* SrTcO3 in I4/mcm: DFT-r2SCAN formation energy -2.43 eV/atom
* orthorhombic LaNiMn2N3 in Immm: DFT-r2SCAN formation energy -0.78 eV/atom